We ran DFT-HSE06 on the magnesium–carbon complex (Mg_C–C_i) in cubic diamond (C) (charge -1, spin 1/2, about Cs symmetry, nucleus: C with 4 C at 1.50 to 1.56 Å, 2.17 Å from the atom with the most spin, mean of 2 alike) and found that its isotropic ¹³C hyperfine coupling a is 44.2 MHz, its axial ¹³C hyperfine coupling b (A∥ = a + 2b) is 4.08 MHz, its net spin on the atom (in its Voronoi cell) is 0.035 electrons, its net s spin on the atom (in its PAW sphere) is 0.006 electrons and its net p spin on the atom (in its PAW sphere) is 0.017 electrons.